First-principles data

Formula; Space group; Method; Remark; E_form [eV per atom]; observed
Ca2SeS2; C2/m; r²SCAN; -; -1.76; -
Ag2POF5; Imm2; r2SCAN+D3(BJ); doubtful: it includes the strain energy of another functional's geometry; -1.90; -
dihafnium silicide; I4/mcm; r2SCAN+SOC; -; -0.79; formation enthalpy = -190 kJ/mol, or -0.65 eV/atom (298 K)
MgLu2Ag; Fm-3m; r²SCAN; -; -0.14; -
CdRh2Zn; Fm-3m; r²SCAN; -; -0.21; -
SnGeBi2Se5; R3m; DFT-LDA; -; -0.27; -
Zr2Ta2CN; P2/m; SevenNet-0 (machine-learned potential); -; -0.93; -
ZnReO3; R-3; r2SCAN+rVV10; -; -1.52; -
Zr2ZnC; P6_3/mmc; GGA-PBEsol; -; -0.55; -
SbRh3; Pm-3m; vdW-DF3-opt2; -; -0.22; -
Zr3IrCoNiAl3; P-6; SOGGA; -; -0.72; -
Ba2SrMg2P4; C2/m; GGA-PBEsol; -; -1.01; -